Simulation summary

## AgBr₅K₂Rb in Cmc2₁, #36
r2SCAN+rVV10 results
per-atom electron population of the occupied Rb(4p) states: 6.0
mean energy of the filled rubidium 4p states measured from the valence band edge: -9.78 eV
per-atom electron population of the occupied K(3p) states: 6.0
mean energy of the filled potassium 3p states measured from the valence band edge: -12.47 eV
per-atom electron population of the occupied Ag(4d) states: 9.7
mean energy of the filled silver 4d states measured from the valence band edge: -3.26 eV

## AuF₆Ru in R3̄, #148
hybrid DFT (HSE06) results
calculated Eg: 0.95 eV

## IrMg₂SrZn in P4/mmm, #123
DFT (r2SCAN) results
calculated energy gap including spin-orbit interaction: 0.00 eV

## C5H4N2O3S2 in P-1
r2SCAN+rVV10 shifted to the HSE06 gap results
n∞: 1.96
high-frequency dielectric constant: 3.84
index of refraction n for 589 nm light: 2.04
double refraction at long wavelengths: 0.571
optical anisotropy Δn (589 nm): 0.680
Abbe number (νd): 14

## TiMoFe4 in F-43m
DFT (r2SCAN) results
modulus of rigidity (G): 96.6 GPa
E-modulus: 242 GPa
lateral contraction ratio ν: 0.25
mass density: 7.75 g/cm^3
hydrostatic bulk modulus: 163 GPa
universal anisotropy: 0.06

## CdCs₄P₂ in R3̄m, #166
hybrid DFT (HSE06) results
calculated min. direct gap: 1.73 eV
calculated energy gap including spin-orbit interaction: 1.39 eV

## B32 GaLi
DFT (r2SCAN) results
DOS(EF): 0.084 per eV per atom

## Mn4AuAlC2 in P-6m2
r2SCAN + SOC results
magnetocrystalline anisotropy K: -1.32 MJ/m³
magneto-crystalline anisotropy energy E_MCA: -0.19 meV per magnetic atom

## SrCu2F11 in I4/mcm
r2SCAN + SOC results
magnetocrystalline anisotropy K: -0.062 MJ/m³
magneto-crystalline anisotropy energy E_MCA: -0.041 meV per magnetic atom

## Cu₃La₂NiSn₄ in P4̄m2, #115
DFT (r2SCAN) results
per-atom electron population of the occupied Cu(3d) states: 9.7
band center ε_3d − EF of occupied Cu states: -3.38 eV
per-atom electron population of the occupied Sn(5s) states: 1.4
band center ε_5s − EF of occupied Sn states: -7.63 eV
per-atom electron population of the occupied Sn(5p) states: 3.0
band center ε_5p − EF of occupied Sn states: -2.89 eV

## CaNbO₇Si₂ in C2, #5
DFT (r2SCAN) results
stiffness matrix element C46: 25.4 GPa

## HfLa₆O₁₂ in R3̄, #148
DFT (r2SCAN) results
La 5d contribution to N(EF) in states per eV per La atom: 0.038
La 4f contribution to N(EF) in states per eV per La atom: 0.057
Hf 5d contribution to N(EF) in states per eV per Hf atom: 0.010
O 2p contribution to N(EF) in states per eV per O atom: 0.67